Calculated properties

[HSEsol] Sc2C (scandium carbide) (P-3m1), (11-20) slab, 9.9 Å film: density of states within about 0.2 eV of the Fermi level = 0.437 states/eV per atom
[r2SCAN+SOC] intermetallic Mg3IrCu (001) surface (Cmcm), 8.9 Å film: density of states within about 0.2 eV of the Fermi level = 0.435 states/eV per atom
[r²SCAN] Co3Pt2NiSi3 (cobalt platinum nickel silicide) (P3m1), (11-20) slab, 3.8 Å film: density of states within about 0.2 eV of the Fermi level = 0.357 states/eV per atom, spin polarisation near the Fermi level = 6.74 %, largest spin moment on one atom = 1.800 μB
[GGA-PBEsol] PtAl4Ge (platinum aluminum germanide), (101)-cut slab, about 14 Å thick (on the ordered crystal's own axes), with Tl for the outermost Al: density of states within about 0.2 eV of the Fermi level = 0.222 states/eV per atom
[HSE] U2SbN2 (P-3m1): density of states within about 0.2 eV of the Fermi level = 0.363 states/eV per atom, spin polarisation near the Fermi level = 76.22 %, largest spin moment on one atom = 1.338 μB
[HSEsol] intermetallic Sc5HfZn6, (010)-cut slab, about 14 Å thick ({110} on the underlying cubic axes): density of states within about 0.2 eV of the Fermi level = 0.710 states/eV per atom
[HSE12s] ZrTiNbN3 (zirconium titanium niobium nitride) (C2/c), (010) slab, 4.7 Å film: density of states within about 0.2 eV of the Fermi level = 0.495 states/eV per atom
[r2SCAN+D3(BJ)+SOC] intermetallic Ti7Rh (100) surface (Immm), 7.7 Å film: density of states within about 0.2 eV of the Fermi level = 1.286 states/eV per atom
[HSE] V2NbTa2C5 (vanadium niobium tantalum carbide) (I4/mmm), (110) slab, 6.5 Å film: density of states within about 0.2 eV of the Fermi level = 0.333 states/eV per atom
[r²SCAN] TiNbSi4 (F222), (110) surface, 8.3 Å film: density of states within about 0.2 eV of the Fermi level = 0.424 states/eV per atom
[r²SCAN] intermetallic Mg6AuBi2 (10-10) surface (P-62m), 6.6 Å film (remark: doubtful): density of states within about 0.2 eV of the Fermi level = 0.184 states/eV per atom
[r2SCAN+rVV10] intermetallic Ta8Cr (110) surface (I4/mmm), 20.6 Å film: density of states within about 0.2 eV of the Fermi level = 1.208 states/eV per atom
[BEEF-vdW] intermetallic La2IrAg (11-20) surface (R-3m), 12.6 Å film: density of states within about 0.2 eV of the Fermi level = 0.615 states/eV per atom
[HSE] YAuSi (P-6m2), (11-20) surface, 8.5 Å film: density of states within about 0.2 eV of the Fermi level = 0.341 states/eV per atom
[GGA-PBEsol] LiMnIrO6 (lithium manganese iridium oxide) (P312), (11-20) slab, 10.0 Å film (remark: doubtful): density of states within about 0.2 eV of the Fermi level = 0.387 states/eV per atom, spin polarisation near the Fermi level = 63.81 %, largest spin moment on one atom = 2.091 μB
[r²SCAN] intermetallic Ta4NbW (110) surface (P4/mmm), 6.9 Å film: density of states within about 0.2 eV of the Fermi level = 1.034 states/eV per atom
[GGA-PBEsol] EuCoGe3 (europium cobalt germanide) (I4mm), (100) slab, 8.5 Å film: density of states within about 0.2 eV of the Fermi level = 1.250 states/eV per atom, spin polarisation near the Fermi level = 47.40 %, largest spin moment on one atom = 6.747 μB
[r²SCAN] intermetallic RuPtAl4 (R-3m): density of states within about 0.2 eV of the Fermi level = 0.448 states/eV per atom
[HISS] ordered YPt2In0.5Al0.5, (10-10)-cut slab, about 8 Å thick, with Ni for the outermost Pt: density of states within about 0.2 eV of the Fermi level = 0.477 states/eV per atom
[HSE12s] Y6GaAs2 (yttrium gallium arsenide), (10-10)-cut slab, about 14 Å thick (on the ordered crystal's own axes): density of states within about 0.2 eV of the Fermi level = 0.832 states/eV per atom
[HSE] ScPt4Al3 (R-3m), (11-20) surface, 10.7 Å film: density of states within about 0.2 eV of the Fermi level = 0.290 states/eV per atom
[optPBE-vdW] intermetallic BaMg2Ag2Ga2 (R-3m): density of states within about 0.2 eV of the Fermi level = 0.541 states/eV per atom
[r2SCAN+SOC] MgLa3Pt2AuIn2 (110) surface (Amm2), 8.0 Å film: density of states within about 0.2 eV of the Fermi level = 0.713 states/eV per atom
[r²SCAN] intermetallic ZrTiCu (I4mm): density of states within about 0.2 eV of the Fermi level = 0.572 states/eV per atom, mean Fermi velocity = 3.444 10⁵ m/s